First-principles data

formula & system & method & remark & result \\
\hline
clean (100) surface of TiN & surface Ti atom (bonded to H and 5 N; level with the adsorbate-free surface's top heavy atom) beside the adsorbed product of the step H2O → OH* + H* (H2O dissociates at a bond to H), at a coverage of 0.86/nm² & r2SCAN+rVV10 & the product may have lower forms & titanium–hydrogen bond length 1.78 Å; shortest Ti–N bond length 2.12 Å; longest Ti–N bond 2.19 Å \\
adsorbate-free Ti(0001) & surface Ti atom (bonded to H and 9 Ti; level with the adsorbate-free surface's top heavy atom; one of 4 alike) beside the adsorbed product of the step H2 → H* + H* (H2 dissociates at a bond to H), at a coverage of 0.84/nm² & r2SCAN+rVV10 & the product may have lower forms & titanium–hydrogen bond length 1.97 Å; d_min(Ti–Ti) 2.78 Å; upper end of the Ti–Ti bond-length range 2.96 Å \\